Computed values

[PBEsol on HSE06 geometries] diamond cubic Si (space group Fd-3m), substitutional molybdenum impurity, charge 0, spin 1, about Td symmetry, nucleus: Si with 4 Si at 2.35 to 2.36 Å, 3.89 Å from the atom with the most spin, mean of 12 alike (remark: the isotropic part lacks core polarization): ²⁹Si isotropic hyperfine coupling constant = -17.4 MHz, anisotropic ²⁹Si hyperfine constant b (A∥ = a + 2b) = -1.12 MHz
[DD-PBE0 on HSE06 geometries] 4H-SiC, defect pair of an oxygen interstitial and an oxygen interstitial, 4H polytype, charge -1, spin 1/2, about C1 symmetry, nucleus: Si with 4 C at 1.86 to 1.90 Å, 1.86 Å from the atom with the most spin (remark: this charge is never the stable one; the isotropic part lacks core polarization): ²⁹Si isotropic hyperfine coupling constant = 12.8 MHz, anisotropic ²⁹Si hyperfine constant b (A∥ = a + 2b) = -1.98 MHz
[DD-PBE0 on HSE06 geometries] beta-Si3N4 (space group P63/m), defect pair of silicon-site boron and nitrogen-site carbon, charge +1, spin 1/2, on the N site with 3 Si at a mean 1.73 Å, about C1 symmetry, nucleus: Si with 3 N at 1.71 to 1.73 Å and 1 C at 1.88 Å, 1.88 Å from the atom with the most spin (remark: the isotropic part lacks core polarization): ²⁹Si isotropic hyperfine coupling constant = 26.3 MHz, anisotropic ²⁹Si hyperfine constant b (A∥ = a + 2b) = -1.92 MHz